DFT results

## amino-functionalized (001) facet of monoclinic-phase HfO₂, carrying 3.8 NH₂ bridges and 3.8 OH bridges per nm², Mo atom (in ClMoO2; bonded to 2 O and Cl, and to N and O of the surface) of the adsorbed product of the step N-H* + MoO2Cl2 → N-MoO2Cl* + HCl, coverage 0.95 × 10¹⁴ cm⁻²
r2SCAN+rVV10 results
remark: the surface is metastable, as it has a lower form; the product may have lower forms
minimum Mo–O bond length: 1.68 Å
d_max(Mo–O): 1.77 Å
interatomic distance between bonded Mo and Cl atoms: 2.31 Å
Mo–N bond length to the surface: 1.96 Å
Mo–O bond length to the surface: 2.12 Å
height z (z = 0 at the top heavy atom of the adsorbate-free surface): 1.2 Å